Calculated properties

When monoclinic Ti₃NbGa in P2₁/m, #11 is calculated with r2SCAN meta-GGA, the plasma energy ħω_p is 2.28 eV, the √⟨v_F²⟩ is 1.92 ×10⁵ m/s, the bulk resistivity × electron mean free path is 20.0 ×10⁻¹⁶ Ω m², the lowest plasma frequency ωp is 2.08 eV, the Drude plasma energy (maximum over directions) is 2.44 eV and the ρλ product along the best axis is 17.8 ×10⁻¹⁶ Ω m².

We ran r2SCAN meta-GGA on tetragonal YCu₆Ge₂ in P4/mmm, #123 and found that its plasma energy ħω_p is 5.65 eV, its √⟨v_F²⟩ is 7.17 ×10⁵ m/s, its bulk resistivity × electron mean free path is 11.7 ×10⁻¹⁶ Ω m², its lowest plasma frequency ωp is 5.51 eV, its Drude plasma energy (maximum over directions) is 5.92 eV and its ρλ product along the best axis is 11.0 ×10⁻¹⁶ Ω m².

We ran r2SCAN meta-GGA on Ag2Au4Zn9 in P-3m1 and found that its plasma energy ħω_p is 6.91 eV, its √⟨v_F²⟩ is 12.9 ×10⁵ m/s, its bulk resistivity × electron mean free path is 13.7 ×10⁻¹⁶ Ω m², its lowest plasma frequency ωp is 4.51 eV, its Drude plasma energy (maximum over directions) is 7.84 eV and its ρλ product along the best axis is 10.7 ×10⁻¹⁶ Ω m².

When TaRuRhIr in Pmmm is calculated with r2SCAN meta-GGA, the plasma energy ħω_p is 5.99 eV, the √⟨v_F²⟩ is 5.32 ×10⁵ m/s, the bulk resistivity × electron mean free path is 7.99 ×10⁻¹⁶ Ω m², the lowest plasma frequency ωp is 5.48 eV, the Drude plasma energy (maximum over directions) is 6.55 eV and the ρλ product along the best axis is 6.98 ×10⁻¹⁶ Ω m².

We ran r2SCAN meta-GGA on tetragonal YPd₆In in P4/mmm, #123 and found that its plasma energy ħω_p is 3.80 eV, its √⟨v_F²⟩ is 3.68 ×10⁵ m/s, its bulk resistivity × electron mean free path is 15.2 ×10⁻¹⁶ Ω m², its lowest plasma frequency ωp is 3.46 eV, its Drude plasma energy (maximum over directions) is 3.97 eV and its ρλ product along the best axis is 14.5 ×10⁻¹⁶ Ω m².

When monoclinic Ag₆Se₂F in C2/m, #12 is calculated with r2SCAN meta-GGA, the plasma energy ħω_p is 2.30 eV, the √⟨v_F²⟩ is 4.84 ×10⁵ m/s, the bulk resistivity × electron mean free path is 47.4 ×10⁻¹⁶ Ω m², the lowest plasma frequency ωp is 1.63 eV, the Drude plasma energy (maximum over directions) is 2.77 eV and the ρλ product along the best axis is 32.8 ×10⁻¹⁶ Ω m².

We ran r2SCAN meta-GGA on tetragonal Pd₂ZnAl₃ in P4/mmm, #123 and found that its plasma energy ħω_p is 5.68 eV, its √⟨v_F²⟩ is 9.91 ×10⁵ m/s, its bulk resistivity × electron mean free path is 15.9 ×10⁻¹⁶ Ω m², its lowest plasma frequency ωp is 3.95 eV, its Drude plasma energy (maximum over directions) is 6.37 eV and its ρλ product along the best axis is 13.1 ×10⁻¹⁶ Ω m².

When orthorhombic Cr₂RhIr₅ in Amm2, #38 is calculated with r2SCAN meta-GGA, the plasma energy ħω_p is 6.00 eV, the √⟨v_F²⟩ is 5.09 ×10⁵ m/s, the bulk resistivity × electron mean free path is 7.53 ×10⁻¹⁶ Ω m², the lowest plasma frequency ωp is 5.80 eV, the Drude plasma energy (maximum over directions) is 6.30 eV and the ρλ product along the best axis is 6.64 ×10⁻¹⁶ Ω m².

We ran r2SCAN meta-GGA on cubic LiPuRuRh in F4̄3m, #216 and found that its plasma energy ħω_p is 3.09 eV, its √⟨v_F²⟩ is 2.59 ×10⁵ m/s, its bulk resistivity × electron mean free path is 14.2 ×10⁻¹⁶ Ω m² and its transport spin polarisation is 95 %.

We ran r2SCAN meta-GGA on orthorhombic Co₂PdZn₈ in Immm, #71 and found that its plasma energy ħω_p is 3.24 eV, its √⟨v_F²⟩ is 3.97 ×10⁵ m/s, its bulk resistivity × electron mean free path is 20.6 ×10⁻¹⁶ Ω m², its lowest plasma frequency ωp is 2.76 eV, its Drude plasma energy (maximum over directions) is 3.49 eV and its ρλ product along the best axis is 18.5 ×10⁻¹⁶ Ω m².

We ran r2SCAN meta-GGA on monoclinic La₄Mg₃Rh₂ in P2/m, #10 and found that its plasma energy ħω_p is 2.60 eV, its √⟨v_F²⟩ is 3.39 ×10⁵ m/s, its bulk resistivity × electron mean free path is 26.1 ×10⁻¹⁶ Ω m², its lowest plasma frequency ωp is 1.87 eV, its Drude plasma energy (maximum over directions) is 3.25 eV and its ρλ product along the best axis is 17.0 ×10⁻¹⁶ Ω m².

We ran r2SCAN meta-GGA on Nb3Se3S in P63/m and found that its plasma energy ħω_p is 1.82 eV, its √⟨v_F²⟩ is 2.42 ×10⁵ m/s, its bulk resistivity × electron mean free path is 45.9 ×10⁻¹⁶ Ω m², its lowest plasma frequency ωp is 0.84 eV, its Drude plasma energy (maximum over directions) is 2.92 eV and its ρλ product along the best axis is 20.0 ×10⁻¹⁶ Ω m².